Computed values

| Crystal | Space group | System | Theory | Result |
|---|---|---|---|---|
| TiSnS<sub>4</sub> | P-3m1 | +2.4% biaxial strain in (0001), no Poisson relaxation | PBE+D3(BJ) | ⟨d<sub>NN</sub>⟩ 2.520 Å; min. S–1NN distance 2.471 Å; largest S–ligand distance in the first coordination shell 2.569 Å |
| CsCl-type RbI | Pm-3m | on the lattice of KI | DFT (PBE) | ⟨d<sub>NN</sub>⟩ 3.748 Å; average Rb-site bond length (8 nearest neighbors) 3.748 Å |